Calculated properties

With r2SCAN+rVV10, we obtain for AgAuIn$_2$S$_4$ (I-42m) a magnetic moment per atom of 0.0 μB/atom.
Calculations on TlAgZn$_2$O$_4$ (I-42m) with r²SCAN yield a magnetic moment per atom of 0.0 μB/atom.